[HSE06] O-deficient site (V_O) with added F close to the a-SiO2/a-InGaZnO4 interface, 1.3 Å into the amorphous InGaZnO4 from interface 1 (remark: one site in one model; a lower structure may be missing; not checked against measurements): binding energy versus interstitial F 5.1 Å into amorphous InGaZnO4, positive if bound, p-type limit with EF at the a-InGaZnO4 VBM = 1.83 eV, binding energy of F relative to interstitial F at 5.1 Å into the amorphous InGaZnO4, positive for bound, EF at the a-InGaZnO4 midgap = 1.83 eV